Q: What does HSE06 on r²SCAN geometries give for an O atom (bonded to 4 Zn; 3.63 Å from the defect) at an O vacancy holding two H (charge 0; as two H on metals; the missing O was bonded to 4 Zn; nearest metals Zn at 1.9 Å, Zn at 2.0 Å, Zn at 2.1 Å, Zn at 2.1 Å and Zn at 3.7 Å) in amorphous InGaZnO_x (In/Ga/Zn molar ratio 1/1/4) (remark: such values missed their lab check; a learned potential made the glass; includes a lasting rearrangement of the glass)?
A: The ¹⁷O quadrupole coupling C_Q (eQV_zz/h) is 0.64 MHz.

Task: estimate the r²SCAN result for an O atom (bonded to 1 Ga and 2 Zn; to 2 In and 1 Zn without the defect; 1.78 Å from the defect) at interstitial H (charge -1; as a hydroxyl; nearest metals Zn at 2.2 Å, Ga at 2.4 Å, Ga at 2.6 Å, In at 2.7 Å and Ga at 3.1 Å) in a-InGaZnO<sub>4</sub> (remark: such values missed their lab check; a learned potential made the glass; the structure isn't a minimum in HSE06; metals trap two of the electrons, and in HSE06 such forms are almost never as stable as charge +1; includes a lasting rearrangement of the glass; the sign means little, as η is near 1).
Answer: ¹⁷O quadrupole coupling C_Q (eQV_zz/h) -2.95 MHz and EFG asymmetry parameter η 0.99

Q: What does r²SCAN give for an O atom (bonded to 2 Ga and 1 Zn; 2.74 Å from the defect) at an O vacancy (charge +2; the missing O was bonded to 2 In and 1 Ga; nearest metals Ga at 2.0 Å, In at 2.0 Å, In at 2.9 Å, In at 3.4 Å and Ga at 3.5 Å) in amorphous InGaZnO_x (In/Ga/Zn molar ratio 1/2/1) (remark: such values missed their lab check; a learned potential made the glass; includes a lasting rearrangement of the glass)?
A: The ¹⁷O quadrupole coupling C_Q (eQV_zz/h) is 4.60 MHz and the EFG asymmetry parameter η is 0.08.

Task: estimate the LAK on r²SCAN geometries result for an O atom (bonded to 1 In and 3 Zn; 3.13 Å from the defect) at an O vacancy holding one H (charge -1; as H on metal; the missing O was bonded to 1 Ga and 3 Zn; nearest metals Ga at 1.8 Å, Zn at 1.9 Å, Zn at 2.2 Å, Zn at 2.6 Å and Zn at 3.3 Å) in amorphous InGaZnO_x (In/Ga/Zn molar ratio 1/3/6) (remark: such values missed their lab check; a learned potential made the glass; metals trap two of the electrons, and in HSE06 such forms are almost never as stable as charge +1).
Answer: ¹⁷O quadrupole coupling C_Q (eQV_zz/h) -2.19 MHz